Computed values

r²SCAN+rVV10 gives Tl2MnCr2Te6 (C2/m) a formation energy from the elements of -0.4 eV per atom. r²SCAN+rVV10 predicts that Cs3Np3ZrSe8 (R-3m) has a m* of holes parallel to the (001) plane of 0.78 m_0 and a mh* (∥ c) of 30 m_0. DFT (r2SCAN) predicts that BaAgScSe2S (Cmcm) has a principal component of the electric field gradient at the silver site of 0.67 ×10²¹ V/m², a (Vxx − Vyy)/Vzz at the Ag site of 0.94, a principal component of the electric field gradient at the barium site of 3.10 ×10²¹ V/m², a (Vxx − Vyy)/Vzz at the Ba site of 0.08, an absolute value of the nuclear quadrupole coupling constant of barium of 17.7 MHz and a highest Ba NQR frequency of 8.87 MHz. DFT (r2SCAN) gives Cu2InAlSe2S2 (P1) a n(Se 4p) per atom summed over filled states of 4.7, an occupied Se 4p band centre relative to the VBM of -3.61 eV, a n(S 3p) per atom summed over filled states of 4.8 and an occupied S 3p band centre relative to the VBM of -4.27 eV. r²SCAN+U predicts that K2MnVCl6 (P2_1/c) has a cell volume per atom of 24 Å³ per atom. DFT (r2SCAN) predicts that Zr2Ni6Al (P-3m1) has a Fermi-level DOS projected onto Zr 4d orbitals (per eV per Zr atom) of 0.59, a Fermi-level DOS projected onto Ni 3d orbitals (per eV per Ni atom) of 0.37 and a Fermi-level DOS projected onto Al 3p orbitals (per eV per Al atom) of 0.24. r²SCAN+rVV10 gives KNaY2Cl8 (P2/m) a formation energy from the elements of -2.5 eV per atom. DFT (r2SCAN) predicts that MgNbRu2 (P4/mmm) has an absorptive part of the interband relative permittivity at 3 eV of 33 and an absorptive part of the interband relative permittivity at 5 eV of 8.4. DFT (r2SCAN) gives Bi2MgInO6 (R3) a n(In 5p) per atom summed over filled states of 0.7, an occupied In 5p band centre relative to the VBM of -3.87 eV, a n(O 2p) per atom summed over filled states of 5.0 and an occupied O 2p band centre relative to the VBM of -2.78 eV. r²SCAN+rVV10 shifted to the HSE06 gap gives C10H10Cu2O12 (P2_1/c) a refractive index in the long-wavelength limit of 1.69, an ε_inf of 2.86, a refractive index n (λ = 589 nm) of 1.72, a birefringence Δn at long wavelengths of 0.166, a birefringence Δn at 589 nm of 0.180 and a νd of 28. r²SCAN+U gives Ca2BiMnO6 (Cmc21) a principal component of the electric field gradient at the calcium site of 2.87 ×10²¹ V/m², a (Vxx − Vyy)/Vzz at the Ca site of 0.79, an absolute value of the nuclear quadrupole coupling constant of calcium of 2.83 MHz, a highest Ca NQR frequency of 0.566 MHz, a principal component of the electric field gradient at the bismuth site of -32.2 ×10²¹ V/m² and a (Vxx − Vyy)/Vzz at the Bi site of 0.24. DFT (r2SCAN) predicts that SrAgGe2 (P2_1/m) has an absorptive part of the interband relative permittivity at 0.5 eV of 10, an absorptive part of the interband relative permittivity at 0.75 eV of 11, an absorptive part of the interband relative permittivity at 1 eV of 18, an absorptive part of the interband relative permittivity at 1.25 eV of 17, an absorptive part of the interband relative permittivity at 1.5 eV of 16 and an absorptive part of the interband relative permittivity at 2 eV of 13.